Simulation summary

compound & symmetry & case & method & lowest optical phonon at the zone centre (negative if imaginary) [cm⁻¹] \\
\hline
SrTiAs2O8 & C2/c & - & SevenNet-0+D3(BJ) (machine-learned potential) & 64.76 \\
rock salt CCr & - & -3% (001) biaxial strain & DFT (PBEsol) & 413.4 \\
orthorhombic NbNiTa & Fmmm, #69 & - & DFT (PBEsol) & 82.84 \\
cubic C$_2$La$_6$SbSn & Fm$\bar{3}$m, #225 & - & DFT (PBEsol) & 37.94 \\
tetragonal CdSb$_2$ & I4$_1$22, #98 & - & DFT (PBEsol) & 31.22 \\
beta-BeO & - & +1% (001) biaxial strain & DFT (r2SCAN) & 193.5 \\
orthorhombic Al$_2$Lu$_3$NY$_3$ & Fmm2, #42 & - & DFT (PBEsol) & 34.62 \\
Ti4MoCo & Cmmm & - & MACE-MPA-0 (machine-learned potential) & 125.6 \\
tetragonal Ag$_2$AlPd$_4$Zn & P4/mmm, #123 & - & hybrid DFT (HSE06) & 99.56 \\
trigonal AlBiInP & P3m1, #156 & - & PET-OMat-S (machine-learned potential) & 44.56 \\
orthorhombic PbSb$_2$Sr$_2$ & Cmc2$_1$, #36 & - & DFT (PBEsol) & 36.85 \\
Hf3Rh & Cmcm & - & hybrid DFT (HSE06) & 32.06 \\
monoclinic AgHgLiS$_4$Si & Pc, #7 & - & SevenNet-l3i5 (machine-learned potential) & 31.88 \\
Ti3TaCo4Ga4 & Pmm2 & - & MACE-MPA-0 (machine-learned potential) & 53.05 \\
NaLiCa2Br6 & R3 & - & PET-OMat-S (machine-learned potential) & 49.66 \\
trigonal CoPd$_3$Sn$_4$ & P$\bar{3}$m1, #164 & - & DFT (PBEsol) & 77.14 \\
Ti3NbN & Pm-3m & - & PET-OMat-S (machine-learned potential) & 205.2 \\
tetragonal Al$_3$Cu$_2$Pt & P4/mmm, #123 & - & SevenNet-0 (machine-learned potential) & 59.07 \\
orthorhombic Ge$_2$SrTe$_3$ & Immm, #71 & - & PET-OMat-S (machine-learned potential) & -97.31 \\
rhombohedral AgInSTe & R3m, #160 & - & PET-OMat-S (machine-learned potential) & 27.34 \\
Ti2V2Cu3 & P3m1 & - & PET-MAD-S 1.6 (machine-learned potential) & 147.9 \\
InGa3Al3Sb7 & R3m & - & PET-OMat-S+D3(BJ) (machine-learned potential) & 24.16 \\
tetragonal Cr$_4$Ta$_3$ & I4/mmm, #139 & - & DFT (r2SCAN) & 57.95 \\
hexagonal FTeY & P6$_3$/mmc, #194 & - & SevenNet-0 (machine-learned potential) & -63.77 \\